Computed values

GGA-PBE gives InAlGa6O12 (P1) (remark: doubtful: it includes the strain energy of another functional's geometry) an energy of mixing from Ga3AlO6 and Ga3InO6 in the Cm structure of -19.25 meV/atom.